First-principles data

Compound; System; Method; Remark; Height of the monolayer's topmost atom above that of the uncoated surface, excluding hydrogen atoms [Å]
bare Ni(111); ordered monolayer of the alkyne C10H18 (R-C≡CH → RCC* + ½ H2, R = octyl), 5.5 molecules per nm², 2 per cell; rev-vdW-DF2; this kind of calculation missed its lab check; 11.2
Pt(111) (clean surface); ordered monolayer of the phosphonic acid C6H7O3P (R-PO(OH)2 → RPO3H* + ½ H2, R = phenyl), Γ = 3.75 molecules nm⁻², 1/cell; rev-vdW-DF2; this kind of calculation missed its lab check; 6.9